At the DFT (r2SCAN) level, MgZr$_{4}$Rh$_{5}$ intermetallic (No. 123) shows a PDOS(E$_{F}$) of zirconium 4d orbitals per eV per atom of Zr of 0.74 and a PDOS(E$_{F}$) of rhodium 4d orbitals per eV per atom of Rh of 0.58.
At the DFT (r2SCAN) level, Mo3N2 (R-3c) shows a PDOS(E$_{F}$) of molybdenum 4d orbitals per eV per atom of Mo of 0.92 and a PDOS(E$_{F}$) of nitrogen 2p orbitals per eV per atom of N of 0.096.
According to DFT (r2SCAN), V$_{5}$NiPd$_{4}$ intermetallic (No. 123) has a PDOS(E$_{F}$) of vanadium 3d orbitals per eV per atom of V of 1.21, a PDOS(E$_{F}$) of nickel 3d orbitals per eV per atom of Ni of 0.86 and a PDOS(E$_{F}$) of palladium 4d orbitals per eV per atom of Pd of 0.35.
According to DFT (r2SCAN), Sr$_{3}$YPd$_{8}$ intermetallic (No. 160) has a PDOS(E$_{F}$) of strontium 4d orbitals per eV per atom of Sr of 0.39, a PDOS(E$_{F}$) of yttrium 4d orbitals per eV per atom of Y of 0.78 and a PDOS(E$_{F}$) of palladium 4d orbitals per eV per atom of Pd of 0.30.
At the DFT (r2SCAN) level, Ni$_{6}$Zn$_{5}$Al intermetallic (No. 10) shows a PDOS(E$_{F}$) of nickel 3d orbitals per eV per atom of Ni of 0.32, a PDOS(E$_{F}$) of zinc 3d orbitals per eV per atom of Zn of 0.010 and a PDOS(E$_{F}$) of aluminum 3p orbitals per eV per atom of Al of 0.31.
According to DFT (r2SCAN), TcPt$_{3}$ intermetallic (No. 139) has a PDOS(E$_{F}$) of technetium 4d orbitals per eV per atom of Tc of 0.91 and a PDOS(E$_{F}$) of platinum 5d orbitals per eV per atom of Pt of 0.40.
According to DFT (r2SCAN), Nb$_{6}$GaC$_{4}$ (niobium gallium carbide) (No. 63) has a PDOS(E$_{F}$) of niobium 4d orbitals per eV per atom of Nb of 0.53, a PDOS(E$_{F}$) of gallium 4s orbitals per eV per atom of Ga of 0.009, a PDOS(E$_{F}$) of gallium 4p orbitals per eV per atom of Ga of 0.12 and a PDOS(E$_{F}$) of carbon 2p orbitals per eV per atom of C of 0.11.
At the DFT (r2SCAN) level, SrRh$_{6}$Si$_{4}$ (strontium rhodium silicide) (No. 187) shows a PDOS(E$_{F}$) of strontium 4d orbitals per eV per atom of Sr of 0.22, a PDOS(E$_{F}$) of rhodium 4d orbitals per eV per atom of Rh of 0.38 and a PDOS(E$_{F}$) of silicon 3p orbitals per eV per atom of Si of 0.13.
At the DFT (r2SCAN) level, Sc$_{4}$NiCu$_{2}$Ga intermetallic (No. 166) shows a PDOS(E$_{F}$) of scandium 3d orbitals per eV per atom of Sc of 0.82, a PDOS(E$_{F}$) of nickel 3d orbitals per eV per atom of Ni of 0.36, a PDOS(E$_{F}$) of copper 3d orbitals per eV per atom of Cu of 0.13, a PDOS(E$_{F}$) of gallium 4s orbitals per eV per atom of Ga of 0.018 and a PDOS(E$_{F}$) of gallium 4p orbitals per eV per atom of Ga of 0.43.
At the DFT (r2SCAN) level, Ca2Zn4Ga3Ge (P-4m2) shows a PDOS(E$_{F}$) of calcium 3d orbitals per eV per atom of Ca of 0.29, a PDOS(E$_{F}$) of zinc 3d orbitals per eV per atom of Zn of 0.015, a PDOS(E$_{F}$) of gallium 4s orbitals per eV per atom of Ga of 0.053, a PDOS(E$_{F}$) of gallium 4p orbitals per eV per atom of Ga of 0.53, a PDOS(E$_{F}$) of germanium 4s orbitals per eV per atom of Ge of 0.060 and a PDOS(E$_{F}$) of germanium 4p orbitals per eV per atom of Ge of 0.34.
According to DFT (r2SCAN), Cu$_{2}$PdGe (copper palladium germanide) (No. 69) has a PDOS(E$_{F}$) of copper 3d orbitals per eV per atom of Cu of 0.13, a PDOS(E$_{F}$) of palladium 4d orbitals per eV per atom of Pd of 0.26, a PDOS(E$_{F}$) of germanium 4s orbitals per eV per atom of Ge of 0.081 and a PDOS(E$_{F}$) of germanium 4p orbitals per eV per atom of Ge of 0.49.
According to DFT (r2SCAN), Sr$_{2}$In$_{3}$Sn intermetallic (No. 8) has a PDOS(E$_{F}$) of strontium 4d orbitals per eV per atom of Sr of 0.39, a PDOS(E$_{F}$) of indium 5s orbitals per eV per atom of In of 0.070, a PDOS(E$_{F}$) of indium 5p orbitals per eV per atom of In of 0.26, a PDOS(E$_{F}$) of tin 5s orbitals per eV per atom of Sn of 0.066 and a PDOS(E$_{F}$) of tin 5p orbitals per eV per atom of Sn of 0.28.
According to DFT (r2SCAN), NdCuSn intermetallic (No. 186) has a PDOS(E$_{F}$) of neodymium 5d orbitals per eV per atom of Nd of 0.28, a PDOS(E$_{F}$) of copper 3d orbitals per eV per atom of Cu of 0.042, a PDOS(E$_{F}$) of tin 5s orbitals per eV per atom of Sn of 0.002 and a PDOS(E$_{F}$) of tin 5p orbitals per eV per atom of Sn of 0.083.
At the DFT (r2SCAN) level, Sc$_{3}$Zr$_{2}$Zn$_{3}$ intermetallic (No. 71) shows a PDOS(E$_{F}$) of scandium 3d orbitals per eV per atom of Sc of 0.88, a PDOS(E$_{F}$) of zirconium 4d orbitals per eV per atom of Zr of 0.71 and a PDOS(E$_{F}$) of zinc 3d orbitals per eV per atom of Zn of 0.014.
At the DFT (r2SCAN) level, ScMo$_{2}$Mn$_{9}$ intermetallic (No. 5) shows a PDOS(E$_{F}$) of scandium 3d orbitals per eV per atom of Sc of 0.48, a PDOS(E$_{F}$) of molybdenum 4d orbitals per eV per atom of Mo of 0.86 and a PDOS(E$_{F}$) of manganese 3d orbitals per eV per atom of Mn of 0.47.
At the DFT (r2SCAN) level, Ba$_{2}$Ir$_{2}$Ga$_{2}$B (barium iridium gallium boride) (No. 12) shows a PDOS(E$_{F}$) of barium 5d orbitals per eV per atom of Ba of 0.54, a PDOS(E$_{F}$) of iridium 5d orbitals per eV per atom of Ir of 0.34, a PDOS(E$_{F}$) of gallium 4s orbitals per eV per atom of Ga of 0.052, a PDOS(E$_{F}$) of gallium 4p orbitals per eV per atom of Ga of 0.60 and a PDOS(E$_{F}$) of boron 2p orbitals per eV per atom of B of 0.32.